DFT results

HSE06 hybrid DFT gives arsenopyrite-type iridium dinitride (uniaxial strain ∥ [010]: -2.4%) a volume of 8.8 Å³ per atom.
PBEsol+DMFT gives Hf₂Co₄AgAu (I4/mmm) a largest lasting moment of a d shell in the paramagnet of 0.378 μB, a largest instantaneous moment of a d shell of 1.438 μB and a mass enhancement of the quasiparticles of 1.706.